First-principles data

Calculations on tetragonal InGaAl2N4 (space group P-42m, #111) with rSCAN yield an electron effective mass of 0.23 electron masses.